| Compound | System | Functional | Remark | Result |
|---|---|---|---|---|
| (0001) surface of β-Si3N4 bearing 6.0 Si-H bonds and 6.0 NH groups per square nanometer | reaction Si-H* + RuCp2 → Si-Ru(C5H5)* + CpH (RuCp2 = bis(cyclopentadienyl)ruthenium), slab cell with a surface area of 1.50 nm² | ωB97M-V//r2SCAN+rVV10 | r2SCAN+rVV10 missed its lab check on barriers; a lower path may exist | Ea from the adsorbed state 3.10 eV; ETS relative to the separated reactants 2.35 eV |
| unpassivated (010)-oriented NiSi (Pnma axes, with b the smallest lattice constant) | reaction Ru(EtCp)2 → Ru(EtCp)* + EtCp* (Ru(EtCp)2 = bis(ethylcyclopentadienyl)ruthenium) at a full inhibitor layer of butanethiol (bound by BuSH → C4H9S* + H*; 4.4 per nm²), lateral cell area 1.13 nm², under 10 Pa of gas | transition-state theory on r2SCAN+rVV10 | not checked against measurements; a structure isn't fully relaxed; a surface atom is drawn up, over an unknown barrier; from a constrained structure, not a true saddle; other bonds change too; the inhibitors move aside, over an unknown barrier; the slab has a lower form; with estimated vibrations | log10 of the pre-exponential factor for the reaction from the adsorbed state in s⁻¹ at 250 °C 13.0; log10 of the rate constant from the adsorbed state in s⁻¹ at 250 °C -49.5 |
| a-SiO2 with an OH site density of 4.1 sites/nm² | reaction O-H* + Y(MeCp)3 → O-Y(MeCp)2* + MeCpH (Y(MeCp)3 = tris(methylcyclopentadienyl)yttrium) at a full inhibitor layer of (dimethylamino)trimethylsilane (bound by SiMe3(NMe2) + H* → SiC3H9* + C2H7N; 2.8 per nm²), slab cell with a surface area of 1.45 nm² | rev-vdW-DF2//r2SCAN+rVV10 | not checked against measurements; a product has no bond to the surface, and might desorb; a spectator ligand has slipped on or left its metal; one patch of a glass that a learned potential made; other bonds change too; the slab has a lower form | adsorbed-product state energy with respect to the isolated reactants 2.00 eV; ΔE_rxn (separated reactants → separated products) 2.35 eV |
| pristine amorphous Al2O3 | bis(ethylbenzene)molybdenum adsorbed, lateral cell area 1.11 nm², under 10 Pa of gas | transition-state theory on HSE06-D3(BJ)//r2SCAN+rVV10 | not checked against measurements; crowded by its periodic images; includes a rearrangement of the surface; one patch of a glass that a learned potential made | log10 of the equilibrium site occupancy (fraction of sites) by the intact molecule at 250 °C, neglecting reactions 0.0 |
| clean Ru(0001) | reaction [C8H20NSi]* + Ru(EtCp)2 → EtCp* + [C8H20NSi]Ru(EtCp)* (Ru(EtCp)2 = bis(ethylcyclopentadienyl)ruthenium) at a full inhibitor layer of (tert-butyl)(dimethylamino)dimethylsilane (bound by SiMe2(tBu)(NMe2) → SiC8H20N* + ½ H2; 1.9 per nm²), lateral cell area 1.57 nm², under 10 Pa of gas | transition-state theory on optB88-vdW//r2SCAN+rVV10 | not checked against measurements; from a constrained structure, not a true saddle; with estimated vibrations | log10 of the rate constant from the adsorbed state in s⁻¹ at 250 °C -40.9 |
| amorphous WO3 with an OH density of 4.1 nm⁻², as a model of native W oxide | reaction [C2H3O2]* + MoCl5 → Cl* + [C2H3O2]MoCl4 at a full inhibitor layer of acetic acid (bound by AcOH + OH* → C2H3O2* + H2O; 3.4 per nm²), less one molecule per cell,, slab cell with a surface area of 1.46 nm² | optB88-vdW//r2SCAN+rVV10 | not checked against measurements; from a constrained structure, not a true saddle; one patch of a glass that a learned potential made | ETS relative to the separated reactants 0.10 eV; Ea from the adsorbed state 1.25 eV |
| a-HfO2 (6.7 OH/nm²) bearing O-MoO2Br* from O-H* + MoO2Br2 → O-MoO2Br* + HBr | reaction MoO2Br* + H2 → MoHO2* + HBr, lateral cell area 1.19 nm², under 10 Pa of gas | transition-state theory on r2SCAN+rVV10 | not checked against measurements; one patch of a glass that a learned potential made | kB T² d ln k/dT for the reaction from the adsorbed state at 250 °C 1.16 eV; log10 of the pre-exponential factor for the reaction from the adsorbed state in s⁻¹ at 250 °C 10.2; log10 of the rate constant from the adsorbed state in s⁻¹ at 250 °C -1.1; log10 of the reverse rate constant in s⁻¹ at 250 °C 11.6; Arrhenius activation energy for product desorption into the gas phase at 250 °C 0.41 eV; log10 of the pre-exponential of the product desorption step in s⁻¹ at 250 °C 15.3 |
| bare Cu(111) | bis(cyclopentadienyl)dimethylhafnium adsorbed on a full inhibitor layer of butanethiol (bound by BuSH → C4H9S* + ½ H2; 6.1 per nm²), less one molecule per cell,, 1.48 nm² cell | r2SCAN+rVV10 | not checked against measurements | adsorption energy of the intact molecule, negative when bound -0.63 eV |
| clean Mo(110) | reaction C3H4F3S* → C3H4F3* + S* at a full inhibitor layer of CF3C2H4SH (bound by CF3C2H4SH → C3H4SF3* + ½ H2; 5.9 per nm²), slab cell with a surface area of 1.54 nm² | transition-state theory on r2SCAN+rVV10 | this method missed its lab check on layers' densities and losses; the top and products are at different molecules of the layer; with estimated vibrations | Arrhenius activation energy for the forward reaction (250 °C) 0.69 eV; log10 of the forward pre-exponential factor (in s⁻¹) at 250 °C 13.5; base-10 logarithm of the forward rate constant in s⁻¹ at 250 °C 6.8; log10(forward TOF / s⁻¹) at 250 °C, without the back reaction 6.8 |
| amorphous-like RuO2 layer on Ru(0001) with 3.8 surface OH per nm² (modelling Ru's native oxide) | reaction [C5H5N]* + Ru(tmm)(CO)3 → [C5H5N]Ru(tmm)(CO)2* + CO (Ru(tmm)(CO)3 = tricarbonyl(trimethylenemethane)ruthenium) at a full inhibitor layer of pyridine (bound by pyridine → pyridine*; 1.9 per nm²), slab cell with a surface area of 1.57 nm² | optB88-vdW//r2SCAN+rVV10 | not checked against measurements; from a constrained structure, not a true saddle; its electronic state is in doubt; one patch of a glass that a learned potential made; other bonds change too; the reference layer relaxed to a lower form; the true top may be higher | ETS relative to the separated reactants 1.61 eV; Ea from the adsorbed state 2.81 eV |
| clean W(110) | reaction Hf(MeCp)2Me2 → Hf(MeCp)Me2* + MeCp* (Hf(MeCp)2Me2 = dimethylbis(methylcyclopentadienyl)hafnium) at a full inhibitor layer of acetylacetone (enol) (bound by Hacac → C5H7O2* + ½ H2; 2.7 per nm²), lateral cell area 1.48 nm², under 10 Pa of gas | transition-state theory on r2SCAN+rVV10 | not checked against measurements; from a constrained structure, not a true saddle; the inhibitors move aside, over an unknown barrier; with estimated vibrations | log10 of the pre-exponential factor for the reaction from the adsorbed state in s⁻¹ at 250 °C 11.3; log10 of the rate constant from the adsorbed state in s⁻¹ at 250 °C -57.4 |
| clean (110)-oriented NiAl surface | MoF6 adsorbed, slab cell with a surface area of 0.92 nm² | r2SCAN+rVV10 | not checked against measurements; the adsorbed molecule has a nearly broken bond | adsorption energy of the intact molecule, negative when bound -3.23 eV |